Computed values

Q: What does RPA@r2SCAN give for Ti4Si3Ge (Cm)?
A: The ΔE_mix vs. Cmcm TiSi and Cmcm TiGe is 7.113 meV per atom.